DFT results

In2AlGaN3Sb (space group Cm) by DFT-HSE06 -> volume 18.3 Å^3/atom
Al4BNPAs3 (space group Cm) by r²SCAN+SOC -> formation energy from the elements -0.32 eV per atom
SrCrF6 (space group R-3m) by DFT-r2SCAN -> degree of spin polarisation around E_F 100 %, largest atomic spin magnetic moment 1.788 Bohr magnetons
Cu2InBTe3Se (space group P1) by DFT-PBEsol -> hole eff. mass (directional harmonic avg.) 0.163 m_0, VRH shear modulus G 28.04 GPa, Young's modulus (Voigt–Reuss–Hill average) 73.53 GPa, frequency of the highest optical mode at Γ in the computed cell 501.8 1/cm, E_mix (ref. Cu2InBSe4 and Cu2InBTe4, both I-4) 10.86 meV atom⁻¹, VRH Poisson's ratio 0.311